When Cr3 Cs2 Rb1 Se6 (space group Cm) is calculated with PBEsol, the V/N is 24.8 Å³/atom.